First-principles data

## hydroxylated α-cristobalite SiO2(101) with 4.9 single silanols per nm², reaction O-TaCl4* + GeH4 → O-TaHCl3* + GeH3Cl (ligand swap with a co-reactant; following O-H* + TaCl5 → O-TaCl4* + HCl; the grafted Ta is bonded to one O and one OH of the surface), surface cell area 1.63 nm²
transition-state theory on r²SCAN+rVV10 results
remark: not checked against measurements; the products lie above the transition state
log10 of the rate constant of crossing the barrier in s⁻¹ (from the adsorbed state, 300 °C): 2.0
log10 of the rate constant of crossing the barrier in s⁻¹ (from the adsorbed state, 400 °C): 3.5

## H-covered Si(001)-2×1 with unrebonded SB steps, reaction BCl3(g) + H* → BCl2* + HCl(g) (exchange with a surface group; the two bonds swap partners) at a surface Si atom at a step's edge, 4.73 nm² cell
transition-state theory on ωB97M-V//r²SCAN+rVV10 results
remark: not checked against measurements
log10 of the rate constant of crossing the barrier in s⁻¹ (from the adsorbed state, 800 °C): 1.8
log10 of the rate constant of crossing the barrier in s⁻¹ (from the adsorbed state, 1000 °C): 3.4